Calculated properties

formula  symmetry  case  functional  result
ordered Mg0.25Zn0.75O  Amm2, #38  iron dopant on a zinc site (site 2 of 2), 1 in 12  GGA-PBE  substitutional energy 1.24 eV
BiInSe3  C2/m  sheet, 2 layers  optB88-vdW  calculated lowest direct band-gap energy E_dir 0.521 eV
Ga3AlP2As2 (010)  Cm, #8  5.9 Å film  GGA-PBEsol  surface energy per unit area 0.85 J m-2
BeZnSe2  R3m  neutral H interstitial, 28-atom cell, from the pure elements  PET-OMat-S (machine-learned potential)  defect formation enthalpy ΔHf 1.69 eV
MgZn2O3  Immm, #71  -  GGA-PBEsol  lattice constant a 3.010 Å; cell parameter along the b axis 4.251 Å; c-axis lattice parameter 9.001 Å; crystal density 5.855 g cm⁻³; nearest-neighbor distance averaged over all atoms 2.116 Å; closest atom–atom distance 2.107 Å
delta-MoN  P6_3mc, #186  neutral molybdenum vacancy (site 2 of 2), 32-atom cell  GGA-PBEsol  D(E) averaged from about 0.4 eV below to about 0.4 eV above EF 0.446 states/eV per atom
Co2HfSi2 (100)  I4/mmm, #139  3.7 Å film  GGA-PBE  surface energy per unit area 2.31 J m-2
orthorhombic ZnGeN2 (100)  Pna2_1, #33  10.9 Å film  GGA-PBEsol  surface energy per unit area 1.76 J m-2
PdSn4  -  (110) film, about 8 Å thick, with Al for the outermost Sn  GGA-PBEsol  E_vac − EF 4.42 eV
NbSiC2 (11-20)  P3m1, #156  8.0 Å film  GGA-PBE  surface energy per unit area 1.71 J m-2
Ti3C2F  P-4m2, #115  nitrogen dopant on a carbon site, 25% N  GGA-PBEsol  lattice constant a 2.889 Å; c-axis lattice parameter 7.944 Å; average nearest-neighbor distance at the 6-coordinate dopant site 2.156 Å; lattice volume change on a per-atom basis -1.652 %
Co4Cu3Ag  P-6m2, #187  -  LDA  V/N 11.2 Å³/atom